Simulation summary

Formula & Symmetry & Case & Functional & Calculated largest E$_{g}$ near the Fermi energy [eV] & Calculated E$_{LUMO}$ − E$_{HOMO}$ [eV] & experiment \\
\hline
In$_{2}$MgSe$_{4}$ & P$\bar{4}$2m, no. 111 & selenium-site bromine, 1-in-16 replacement & DFT-PBEsol & 0.967 & 0.000 & - \\
Hg$_{3}$Cs$_{2}$Ge$_{2}$S$_{8}$ & P$\bar{1}$, no. 2 & - & DFT-HSE06 & 2.968 & 2.968 & - \\
CsC & P31m, no. 157 & - & DFT (LDA) & 2.763 & 2.763 & - \\
Al$_{2}$ZnO$_{4}$ spinel & Fd$\bar{3}$m, no. 227 & oxygen-site phosphorus, 1-in-16 replacement & AM05 & 1.707 & 0.000 & - \\
chalcopyrite CuGaTe2 & I-42d & - & DSH & 1.639 & 1.639 & band gap 1.24 eV (chalcopyrite, direct) \\
Al$_{3}$Ga$_{2}$In$_{2}$As$_{7}$ & Cm, no. 8 & arsenic-site phosphorus (site 3 of 4), 1-in-14 replacement & CAM-B3LYP & 4.183 & 4.183 & - \\
alpha-W$_{2}$La$_{2}$O$_{9}$ & - & lanthanum-site europium (site 1 of 2), 1-in-4 replacement & DFT-r2SCAN & 3.044 & 0.317 & - \\
AlAuHf & F$\bar{4}$3m, no. 216 & neutral missing gold atom, periodic cell with 48 atoms & DFT-HSE06 & 0.445 & 0.000 & - \\